Computed values

Within HSE06@PBE, the (010) surface of CaPbF4 (P21/m) (7.5 Å film) is found to have a calculated smallest direct gap of 6.192 eV.